Calculated properties

| Formula | Symmetry | System | Theory | Remark | Result |
|---|---|---|---|---|---|
| CdSiS3 | - | 2D slab | LDA | doubtful | WF 5.07 eV |
| GaMg2AgSe4 | Pmn21, No. 31 | +1.2% isotropic strain within the (010) plane | PBEsol | - | conduction-band effective mass 0.13 m_e |
| InAu | P4/mmm, No. 123 | initial space group P4/mmm | PET-OMat-S (machine-learned potential) | - | C44 0.76 GPa; ν (Hill average) 0.471; longitudinal wave speed cL in a polycrystal 2.401 km/s; transverse sound velocity vt of the polycrystalline aggregate 0.559 km/s; elastic Debye temperature θD 68.49 K |
| ZnSiO3 | Pnma, No. 62 | - | r2SCAN | - | conduction-band effective mass 0.33 m_e |
| GdLi3Br6 | C2/c, No. 15 | - | PBE+U | - | a-axis length 7.013 Å; lattice parameter b 12.06 Å; lattice parameter c 13.34 Å; lattice parameter β (conventional cell) 100.0 ° |
| HfVS4 | P-3m1 | +1% biaxial strain in the (0001) plane | PBE+D3(BJ) | - | average volume per atom 19.2 Å3/atom |
| Al2AsSb | P3m1, No. 156 | +4.5% axial strain in the [1-100] direction | PET-OMat-S (machine-learned potential) | - | average volume per atom 27.4 Å3/atom |
| SnMgN2 | I-42d, No. 122 | - | MACE-MPA-0 (machine-learned potential) | - | E_form -0.39 eV/atom |